(001) rocksalt zinc oxide surface (space group Fm-3m), film thickness 10.8 Å by PBE -> ionization potential (IP) 5.17 eV [expt.: ZnO (P63mc): ionisation energy = 7.92 eV]
(11-20) In2AsSb surface (space group P3m1), film thickness 6.8 Å by PBE -> ionization potential (IP) 4.98 eV